{"compound": "cubic CoSi₂", "space_group": "Fm-3m, No. 225", "system": "fluorite-type structure, under a constant hydrostatic pressure of 4 GPa, in tension along [100], other stresses relaxed, stress and strain counted from the hydrostatic state", "method": "r2SCAN", "remark": "run without spin, though a magnetic state lies lower at the highest stress; past the first instability in r2SCAN", "volume strain εV in tension at ε = 45% [%]": 18.7, "volume strain εV in tension at ε = 47.5% [%]": 20.2, "volume strain εV in tension at ε = 50% [%]": 21.7, "volume strain εV in tension at ε = 52.5% [%]": 23.2, "volume strain εV in tension at ε = 55% [%]": 24.8, "volume strain εV in tension at ε = 57.5% [%]": 26.4}
{"compound": "reaction hfac* + HI* → Hhfac* + I* on Rh(111)", "system": "Hhfac: hexafluoroacetylacetone (enol), hfac: hexafluoroacetylacetonate", "method": "harmonic transition-state theory on r2SCAN+rVV10//rev-vdW-DF2", "remark": "the same calculation in rev-vdW-DF2 missed its lab check on barriers; the slab's lower magnetic state isn't used", "log₁₀(k_−1/s⁻¹), reverse step, per site with θ = 1 for each reacting adsorbate, T = 300 °C": -3.0}
{"compound": "NH₂/OH/NH-terminated amorphous Si₂N₂O (1.7, 3.4 and 3.4 groups/nm², respectively)", "system": "reaction N-H* + BCl3 → N-BCl2* + HCl, 1.18 nm² cell", "method": "rev-vdW-DF2//r2SCAN+rVV10", "remark": "not checked against measurements; its edge-sharing tetrahedra may be unusually reactive; one patch of a glass that a learned potential made; the adsorbed by-product has given its proton to another atom; the slab has a lower form", "reaction energy with the products still adsorbed, referenced to the separated reactants [eV]": -1.01, "gaseous product desorption energy [eV]": 0.61}
{"compound": "bare (110) face of tungsten", "system": "MoCl5 adsorbed on a full inhibitor layer of acetylacetone (enol) (bound by Hacac → C5H7O2* + ½ H2; 2.7 per nm²), less one molecule per cell,, 1.48 nm² cell", "method": "rev-vdW-DF2//r2SCAN+rVV10", "remark": "not checked against measurements", "adsorption energy for molecular (undissociated) adsorption, negative if favourable [eV]": -6.14}
{"compound": "step CpTiCl3 + AlH(CH₃)₂ → CpTiCl2 + AlH(CH₃)₂Cl with all species adsorbed on the Al-terminated Al₃Ti(110) facet", "method": "harmonic transition-state theory on r2SCAN+rVV10//rev-vdW-DF2", "remark": "the same calculation in rev-vdW-DF2 missed its lab check on barriers; may include the slab's own magnetism", "200 °C forward rate constant per site at unit coverages, log10(k/s⁻¹)": 9.7, "300 °C forward rate constant per site at unit coverages, log10(k/s⁻¹)": 9.9, "400 °C forward rate constant per site at unit coverages, log10(k/s⁻¹)": 10.0, "log₁₀(k_−1/s⁻¹), reverse step, per site with θ = 1 for each reacting adsorbate, T = 300 °C": 2.4}
{"compound": "bare Si(100), with buckled dimers (p(2×2))", "system": "F atom (bonded to Si of the surface) of reacted BF3 (split into BF2 (on Si) and F (on Si)), coverage 0.85 per nm²", "method": "r2SCAN ΔSCF on r2SCAN+rVV10 geometries", "remark": "its lab check passed, but had no case like this; other products may be lower", "BE(F 1s) relative to E_vac of the surface prior to adsorption (single-line experimental calibration) [eV]": 690.62}
{"compound": "amorphous TiO2 with 4.1 OH per nm²", "system": "H2 adsorbed on a full inhibitor layer of acetic acid (bound by AcOH + OH* → C2H3O2* + H2O; 4.1 per nm²), 1.46 nm² cell, gas at 10 Pa", "method": "transition-state theory on r2SCAN+rVV10", "remark": "this method missed its lab check on layers' densities and losses; one patch of a glass that a learned potential made", "base-10 logarithm of the equilibrium fractional coverage of the intact adsorbate at 250 °C, without reactions": -7.8}
{"compound": "ZB GaAs", "system": "substitutional hydrogen on the arsenic site (HAs), neutral, H relaxed off the site, like an interstitial beside a vacancy, 1e20 defects/cm³", "method": "r2SCAN + T-matrix and Boltzmann transport", "remark": "this method missed its lab check; rough, as an atom is too loosely held to be harmonic", "relative lowering of the 300 K lattice thermal conductivity [%]": 71, "increase in inverse thermal conductivity at 300 K [m K/kW]": 57}
{"compound": "reaction Al(CH2CHCH2)(N(CH3)2)2* → Al(CH2CHCH2)(N(CH3)2)* + N(CH3)2* on Al/Co-terminated CoAl(110)", "method": "harmonic transition-state theory on rev-vdW-DF2", "remark": "this method missed its lab check on barriers; the program warned about an electronic state", "log₁₀ of the forward rate constant kf (s⁻¹) at 200 °C": 8.2, "log₁₀ of the forward rate constant kf (s⁻¹) at 300 °C": 9.3, "log₁₀ of the forward rate constant kf (s⁻¹) at 400 °C": 10.1}
{"compound": "Pt(CH₂CHCH₂)(ads) → Pt(CH₂CHCH)(ads) + H(ads) on Si-terminated PtSi(011) (axes b < a < c)", "method": "harmonic transition-state theory on optB88-vdW//rev-vdW-DF2", "remark": "the same calculation in rev-vdW-DF2 missed its lab check on barriers; the barrier may be too low, as DFT didn't follow the whole path", "log₁₀ of the forward rate constant kf (s⁻¹) at 200 °C": 2.7, "log₁₀ of the forward rate constant kf (s⁻¹) at 300 °C": 4.5, "log₁₀ of the forward rate constant kf (s⁻¹) at 400 °C": 5.7, "log₁₀(k_−1/s⁻¹), reverse step, per site with θ = 1 for each reacting adsorbate, T = 300 °C": 3.6}
{"compound": "hydroxylated α-cristobalite SiO₂(101) (single silanols, 4.9 OH/nm²)", "system": "band of the Si-O stretch of OH bonded to Si (mixed with the bend of OH bonded to Si; motion of the slab's own bonds; 4 modes per cell) at the reacting site before the step O-H* + RuCp2 → O-Ru(C5H5)* + CpH, 1.6 nm² cell", "method": "r2SCAN+rVV10", "remark": "not checked against measurements", "IR band intensity per simulation cell (electric field along the surface normal) [km/mol]": 370}
{"compound": "bare (001)-oriented monoclinic WO₃ surface", "system": "ordered monolayer of the carboxylic acid C5H10O2 (R-COOH → RCOO* + H*, R = butyl, H* on a surface anion)", "method": "r2SCAN+rVV10 on rev-vdW-DF2 geometries", "remark": "this kind of calculation missed its lab check; at one density or more, protons moved, so the layer isn't quite the equation's product", "optimal packing density in terms of energy per molecule, comparing 1.84 and 3.69 [molecules/nm²]": 1.84}